Pb2ZrSnO6 in P4mm
functional: revPBE
formation enthalpy: -1.78 eV atom⁻¹

orthorhombic InRu6La2Si3 in Pmm2, +3% uniaxial strain along [001], other dimensions held
functional: DFT-PBEsol
remark: doubtful
energy difference ΔE with respect to the unstrained lattice: 7.532 meV atom⁻¹

hexagonal NbSiC2 in P63mc
functional: DFT-r2SCAN
mass density: 4.901 g/cm3
mean NN distance: 1.964 Å
lattice parameter along the a axis: 3.226 Å
cell parameter along the c axis: 21.80 Å
mean distance between the niobium site and the 4 closest atoms: 2.072 Å

trigonal NbTaC in P3m1
functional: DFT-PBEsol
near-Fermi-level density of states (DOS, window half-width ≈ 0.4 eV): 0.385 states/eV per atom

InGaScAlO6 in Cm, +3% uniaxial strain along [010]
functional: DFT-PBE
energy difference ΔE with respect to the unstrained lattice: 7.523 meV atom⁻¹
uniaxial stress (tension positive): 6.642 GPa

rhombohedral Ta2KLiO6 in R3
functional: SevenNet-0+D3(BJ) (machine-learned potential)
stiffness matrix element C11: 173.5 GPa
stiffness matrix element C12: 26.10 GPa
stiffness matrix element C13: 54.10 GPa
stiffness matrix element C33: 221.9 GPa
stiffness matrix element C44: 4.76 GPa

PtMoSi in P-62m, at 3 GPa
functional: revPBE+SOC
near-Fermi-level density of states (DOS, window half-width ≈ 0.2 eV): 0.585 states/eV per atom

YSc2AlN4 in Cm, +0.75% biaxial strain in the (100) plane
functional: DFT-PBEsol
remark: doubtful: the gap is so narrow that the bands may be inverted
directionally averaged hole effective mass (harmonic mean): 0.449 m0

Bi2SeTe2, nanosheet
functional: DFT-PBEsol
remark: doubtful
ionization potential (IP): 5.85 eV

HfZr4Ti3Si8 in Pm
functional: PET-MAD-S 1.6 (machine-learned potential)
wavenumber of the lowest-lying optical phonon at the Brillouin zone centre (negative if imaginary): 102.2 1/cm

cubic VMoSi in F-43m
functional: DFT-PBEsol
V/N: 16.0 Å^3/atom

InGaPSb in P3m1, at 3 GPa
functional: PET-OMAD-S+D3(BJ) (machine-learned potential)
V/N: 24.9 Å^3/atom

rhombohedral Mo2Nb2O11 in R-3m
functional: DFT (LDA)
remark: doubtful
directionally averaged hole effective mass (harmonic mean): 2.270 m0

cubic perovskite AlLaO3
functional: GW (G0W0 from PBE)
theoretical bandgap energy: 4.54 eV
expt.: AlLaO3 (amorphous): band gap = 5.6 eV

monoclinic Pb3Ba3P4S16 in C2/m
functional: PET-OMat-S (machine-learned potential)
wavenumber of the lowest-lying optical phonon at the Brillouin zone centre (negative if imaginary): -67.38 1/cm

H4AsF in P63mc
functional: DFT-PBEsol
remark: doubtful
directionally averaged hole effective mass (harmonic mean): 3.887 m0